DFT results

r2SCAN predicts that the In_Ge–Li_i pair in diamond-cubic Ge [Fd-3m, No. 227] (at the measured lattice, charge 0) has a Bader charge of Ge (mean over 3 atoms 2.4 Å from the defect's centre) of -0.19 e, a Bader charge of Ge (mean over 3 atoms 3.3 Å from the defect's centre) of -0.13 e, a Bader charge of Ge (mean over 4 atoms 3.8 Å from the defect's centre) of -0.08 e, a Bader charge of Ge (one atom 4.2 Å from the defect's centre) of 0.01 e and a Bader charge of Ge (mean over 3 atoms 5.0 Å from the defect's centre) of 0.01 e.